1. MnRhCoGe (F-43m), Pd(Rh), substituted fraction x = 1/8: GGA-PBEsol substitution energy 0.6 eV
2. CuAl2-type AgIn2, Al(In), substituted fraction x = 1/16: LDA (remark: doubtful: it includes the strain energy of another functional's geometry) substitution energy 0.2 eV
3. In6PAs2Sb3 (P1), Pb(In) (site 5 of 6), substituted fraction x = 1/12: r²SCAN+rVV10 (remark: doubtful) substitution energy 1.1 eV
4. Hf3FeN (Cmcm), Al(Fe), substituted fraction x = 1/6: GGA-PBEsol substitution energy 0.1 eV
5. Ta5VSn2 (P-4m2), Sb(Sn), substituted fraction x = 1/8: r²SCAN+SOC (remark: doubtful: it includes the strain energy of another functional's geometry) substitution energy -0.4 eV
6. LaPdGa (P31m), In(Ga), substituted fraction x = 1/9: rev-vdW-DF2 (remark: doubtful: it includes the strain energy of another functional's geometry) substitution energy 0.1 eV
7. Pt5Se9Te (P1), Bi(Pt) (site 5 of 5), substituted fraction x = 1/10: rVV10 substitution energy 1.2 eV
8. LaCoC2 (Cc), Ni substituting for Co, 1 in 8: LDA (remark: doubtful: it includes the strain energy of another functional's geometry) substitution energy 0.0 eV